First-principles data

When the (010) surface of InBi [Pmmn] (8.5 Å film) is calculated with PBEsol (remark: doubtful), the workfunction is 4.4 eV. When a (100) slab of PdRh$_3$ [I4/mmm, tetragonal] (7.6 Å thin film) is calculated with PBEsol, the workfunction is 5.3 eV. When the (101) surface of Sc2NbSi2 [P4/mbm] (13.0 Å film) is calculated with PBEsol, the workfunction is 3.7 eV. We ran HSE06 on a (010) slab of GeSiC [Cm, monoclinic] (6.6 Å thin film) and found that its workfunction is 4.6 eV. We ran HSE12s on a (100) slab of Ga$_2$Ni$_5$Pt$_2$ [C2/m, monoclinic] (10.5 Å thin film) and found that its workfunction is 4.5 eV. We ran HSEsol on the (100) surface of Ir5Pt [Cmmm] (7.7 Å film) and found that its workfunction is 5.9 eV. We ran PBEsol on a (100)-oriented film of ZnPt$_2$Rh (thickness ≈ 8 Å, indexed as {110} in the underlying tetragonal cell, Ir substituted for the outermost Pt) and found that its workfunction is 5.3 eV. When the (100) surface of Mg4PdAl [I422] (10.1 Å film) is calculated with LDA, the workfunction is 3.7 eV. We ran HSE03 on a (11$\bar{2}$0) slab of BiIn$_2$NiPd [P3m1, trigonal] (6.7 Å thin film) and found that its workfunction is 4.2 eV. When a (100)-oriented film of ScLa$_2$Ge$_2$ (thickness ≈ 8 Å, indices referred to the ordered cell) is calculated with optB88-vdW, the workfunction is 2.3 eV. When a (101) slab of Zn$_5$Sc$_4$Ca [P4/mmm, tetragonal] (6.6 Å thin film) is calculated with HISS, the workfunction is 3.5 eV. We ran WC on a (100)-oriented film of Cu$_8$Pd (~12 Å slab cut parallel to {110} of the cubic parent structure, with Au occupying the outermost Cu sites) and found that its workfunction is 5.0 eV. We ran r²SCAN on a (100) slab of Au$_3$Yb [Pmmn, orthorhombic] (7.4 Å thin film) and found that its workfunction is 4.0 eV. When a (111) slab of Rh$_3$Ru [Pm$\bar{3}$m, cubic] (8.7 Å thin film) is calculated with PBEsol, the workfunction is 5.3 eV. We ran r²SCAN+rVV10 on a (110) slab of AlIn$_4$Ti$_5$ [P4/mmm, tetragonal] (8.3 Å thin film) and found that its workfunction is 4.2 eV. We ran HSE06 on a (100) slab of CoHfSi [P4/nmm, tetragonal] (5.5 Å thin film) and found that its workfunction is 4.1 eV.